Computed values

tetragonal Cu4W in I4/m, No. 87 was studied in DFT (r2SCAN), where its energy of formation equals 0.40 eV per atom.
rhombohedral YCsSTe in R3m, No. 160 was studied in DFT (PBEsol), where its lowest optical phonon at the zone centre (negative if imaginary) equals 55.97 cm⁻¹, its mean electronic relative permittivity equals 6.403, its long-wavelength refractive index (mean over directions) equals 2.530 and its birefringence (extraordinary less ordinary index) equals -0.328.
Within SevenNet-0 (machine-learned potential), tetragonal Be2BaPAs in I4mm, No. 107 (remark: doubtful: it relaxed to a cell whose proportions differ from the given one's by over 8%) is found to have a shear modulus (Hill average) of 30.57 GPa, a Young's modulus (Hill average) of 78.74 GPa, an elastic constant C11 of 130.2 GPa, an elastic constant C12 of 45.58 GPa, an elastic constant C13 of 44.02 GPa and an elastic constant C33 of 64.67 GPa.
tetragonal tungsten digermanide in I4/mmm, No. 139 was studied in mBEEF, where its density of states within about 0.2 eV of the Fermi level equals 0.222 states/eV per atom and its mean Fermi velocity equals 4.554 10⁵ m/s.
Within PET-MAD-S 1.6 (machine-learned potential), triclinic GaKF3 in P-1, No. 2 is found to have a bulk modulus of 24 GPa.
Within DFT (r2SCAN), PtS in P42/m (+1.5% biaxial strain in the (001) plane) is found to have a calculated smallest direct gap of 0.377 eV. Experiment gives unstrained PtS (P42/mmc) a band gap of 0.64 eV (thermal gap).
Within DFT-LDA, monoclinic Mg3BeSeTe3 in Cm, No. 8 (remark: doubtful: it includes the strain energy of another functional's geometry) is found to have an energy of formation of -0.75 eV per atom.
Within HISS, PtAg3 in Pm-3m (+1% uniaxial strain along [001]) is found to have a volume of 16.9 Å³ per atom.
Within DFT (r2SCAN), rhombohedral Hg6MgSe5Te2 in R3m, No. 160 (-0.8% isotropic strain within the (0001) plane) is found to have an energy relative to the unstrained cell of 0.972 meV/atom and a mean in-plane stress, positive in tension of -0.632 GPa.
tetragonal Na2GeN2 in I4/mmm, No. 139 was studied in SOGGA, where its volume equals 16.0 Å³ per atom.
Within DFT-LDA, tetragonal SnPt2Ca in P4/mmm, No. 123 is found to have an energy of formation of -0.69 eV per atom.
rhombohedral Ga4AsBi3 in R3m, No. 160 was studied in SevenNet-l3i5 (machine-learned potential), where its energy of formation equals -0.02 eV per atom.